Simulation summary

ordered Sn₀.₅Ge₀.₅C₇ (P4̄m2) by TPSS → hole mass (harmonic mean over directions) 0.369 m_e